Calculated properties

Task: estimate the r²SCAN result for a (11-20)-oriented surface of Ca₂TeCl₂ (P-3m1) (slab thickness = 9.0 Å).
Answer: electron affinity (EA) 1.79 eV

Task: estimate the GGA-PBEsol result for the (0001) surface of Ti6Ta2Mo (P-3) (8.4 Å film) (remark: doubtful: the cells may differ in a second way, such as a distortion that only some of them made, so their differences needn't come from the stated change).
Answer: average nearest-neighbor distance 2.613 angstrom and shortest interatomic distance d_min 2.581 angstrom

Q: What does GGA-PBEsol give for Zn_In in InAu₂Ca (P6₃/mmc) (substitution level 1/8)?
A: The substitution energy E_sub is 0.24 eV.

Task: estimate the r²SCAN result for a (100) film of NiPt₃ (thickness ≈ 8 Å, Co substituted for the outermost Ni).
Answer: electron work function 5.36 eV

Task: estimate the r²SCAN result for YNi4Sn6 (I-42m).
Answer: atomic volume 19.4 A^3/atom

Q: What does GGA-PBEsol give for a neutral Mo vacancy in MoCuAl2 (P4/mmm) (32-atom cell, from the pure elements)?
A: The E_f is 0.18 eV.

Q: What does HSE give for Ga6AlAs4Sb3 (P1)?
A: The calculated widest gap in the density of states around EF is 1.040 eV and the calculated E_LUMO − E_HOMO is 1.040 eV.

Q: What does MACE-MPA-0+D3(BJ) (machine-learned potential) give for P_O in 2H-AlCuO₂ (P6₃/mmc) (substitution level 1/16)?
A: The substitution energy E_sub is 7.21 eV.

Q: What does GW (G₀W₀@r²SCAN) give for SiS₂ (Pna2₁)?
A: The calculated Eg is 4.72 eV.

Q: What does SCAN+rVV10 give for Ni₂PtSi₄ (R-3m) (remark: doubtful: it includes the strain energy of another functional's geometry)?
A: The heat of formation is -0.54 eV/atom.

Q: What does HSE give for Ni3Sn-type InNi₃?
A: The DOS near EF (about ±0.4 eV) is 0.367 states/eV per atom, the spin polarisation of the electronic states near the Fermi level is -34.78 % and the max. atomic spin moment ms is 0.671 Bohr magnetons.

Task: estimate the GGA-PBEsol result for a (100)-oriented surface of Ni₂NpGe₂ (I4/mmm) (slab thickness = 8.0 Å) (remark: not the ground state).
Answer: DOS near EF (about ±0.2 eV) 1.947 states/eV per atom, spin polarisation of the electronic states near the Fermi level 73.80 % and max. atomic spin moment ms 3.676 Bohr magnetons

Q: What does r²SCAN+SOC give for Sn₄AuNi₂ (R-3m)?
A: The DOS near EF (about ±0.4 eV) is 0.345 states/eV per atom.

Q: What does HSE give for Cu2Ge3O8 (C2/m) (remark: not the ground state)?
A: The calculated Eg is 3.53 eV.

Q: What does rMS-RPBEl give for a (100)-oriented surface of Co₂CeGe₂ (I4/mmm) (slab thickness = 4.0 Å)?
A: The net magnetic moment μ is 0.00 μB/atom.

Q: What does BEEF-vdW give for a sheet of UO₂F₂?
A: The electron affinity (EA) is 6.98 eV.

Task: estimate the r²SCAN result for a (100)-oriented surface of K₃OBr (P4/mbm) (slab thickness = 18.2 Å).
Answer: calculated minimum direct energy gap 0.910 eV

Task: estimate the PBEsol+U result for H₃CuZnO₃Cl (P2₁/m).
Answer: max. atomic spin moment ms 0.676 Bohr magnetons

Q: What does HSE12s give for a (100) film of Al₂GaAuLa (thickness ≈ 9 Å, indexed as {100} in the underlying tetragonal cell, Sn substituted for the outermost Al)?
A: The electron work function is 4.16 eV.

Q: What does RS-DDH give for Ag3NO3Se (R3c)?
A: The calculated widest gap in the density of states around EF is 2.166 eV and the calculated E_LUMO − E_HOMO is 2.166 eV.

Task: estimate the HSE result for VTi₂Si₃ (Amm2).
Answer: DOS near EF (about ±0.2 eV) 0.352 states/eV per atom

Task: estimate the r²SCAN result for V_Cr[0] in CrNb₃ (Fm-3m) (supercell size: 32 atoms).
Answer: DOS near EF (about ±0.4 eV) 1.190 states/eV per atom

Q: What does r²SCAN+D3(BJ)-ATM give for Zn_Al (site 6 of 6) in Al₆GaP₂As₅ (R3m) (substitution level 1/18)?
A: The calculated widest gap in the density of states around EF is 1.455 eV and the calculated E_LUMO − E_HOMO is 0.000 eV.

Task: estimate the r²SCAN result for V_Nb[0] in D022 Al₃Nb (supercell size: 36 atoms).
Answer: DOS near EF (about ±0.4 eV) 0.201 states/eV per atom